{"compound": "W2AlGe3", "space_group": "No. 38", "method": "PBEsol", "average volume per atom [Å³ per atom]": 14.9}
{"compound": "(001)-oriented ScNb2O6 surface", "space_group": "No. 14", "system": "5.7 Å thick", "method": "PBEsol", "work function Φ [eV]": 4.94}
{"compound": "(10-10)-oriented Y2Fe3Si surface", "space_group": "No. 194", "system": "13.2 Å thick", "method": "PBEsol", "density of states within about 0.2 eV of the Fermi energy [states/eV per atom]": 0.984, "electron spin polarization in an energy window around E_F [%]": -21.82}
{"compound": "W5AlN6", "space_group": "No. 156", "system": "neutral W-on-Al antisite defect (W(Al)), 48-atom supercell, elemental reference states", "method": "r²SCAN", "remark": "doubtful", "energy of formation [eV]": 2.74}
{"compound": "MgNi2In", "space_group": "P63/mmc", "system": "(10-10) surface, 7.4 Å film", "method": "r²SCAN", "work function Φ [eV]": 4.47}
{"compound": "Li2RaSnSe4", "space_group": "I-42m", "method": "PBEsol", "average volume per atom [Å³ per atom]": 27.3}
{"compound": "Pd2InGa", "space_group": "No. 194", "method": "r²SCAN", "density of states within about 0.2 eV of the Fermi energy [states/eV per atom]": 0.262}
{"compound": "MnRh2TeO8", "space_group": "No. 10", "system": "neutral O monovacancy (V(O)) (next to 1 Mn, 1 Rh and 1 Te), 24 atoms/cell", "method": "HSE06", "density of states within about 0.4 eV of the Fermi energy [states/eV per atom]": 0.095, "electron spin polarization in an energy window around E_F [%]": 65.73, "net magnetic moment of the simulation cell (spin only) [μ_B]": 6, "max. atomic spin moment m_s [μ_B]": 3.412}
{"compound": "Pd3Au2AgSn6", "space_group": "No. 12", "system": "Sn-site Ga (Ga(Sn)) (next to 2 Ag, 1 Au and 3 Pd), sublattice concentration 1/18", "method": "PBEsol", "substitution energy E_sub [eV]": 0.14}
{"compound": "(110)-oriented ScMnRh2 surface", "space_group": "No. 225", "system": "4.4 Å thick", "method": "HSE06", "density of states within about 0.2 eV of the Fermi energy [states/eV per atom]": 0.402, "max. atomic spin moment m_s [μ_B]": 4.325}
{"compound": "MgNi2P2", "space_group": "No. 139", "method": "LDA", "density of states within about 0.4 eV of the Fermi energy [states/eV per atom]": 0.431}
{"compound": "Cs2CaZn2Se2S2", "space_group": "No. 12", "method": "r2SCAN+SOC", "average volume per atom [Å³ per atom]": 28.2}
{"compound": "(10-10)-oriented Ca2RhZn3 surface", "space_group": "No. 194", "system": "13.8 Å thick", "method": "r²SCAN", "work function Φ [eV]": 2.58}
{"compound": "GeSi7", "space_group": "No. 121", "system": "Si-site Al (Al(Si)) (site 2 of 3), sublattice concentration 1/28", "method": "r²SCAN", "a [Å]": 5.467, "unit-cell edge length c [Å]": 11.01, "average distance from the dopant site to its 4 nearest neighbors [Å]": 2.435, "ΔV/V (per-atom volumes) [%]": 0.859}
{"compound": "BaSrRhO3", "space_group": "No. 12", "system": "O-site S (S(O)) (site 2 of 3), sublattice concentration 1/18", "method": "WC", "density of states within about 0.4 eV of the Fermi energy [states/eV per atom]": 0.465}
{"compound": "(001)-oriented Ti3Ga surface", "space_group": "No. 59", "system": "10.2 Å thick", "method": "optB88-vdW", "work function Φ [eV]": 3.60}